Computed values

We ran r2SCAN meta-GGA on zinc-blende CdS (spin polarization neglected) and found that its density is 4.73 g/cm³ and its cohesive energy is 2.82 eV/atom. Measurements on CdS (P63mc) find a cohesive energy of 538 kJ/mol (heats of formation). Measurements on CdS (cubic, F-43m) find a density of 4.82 g/cm³.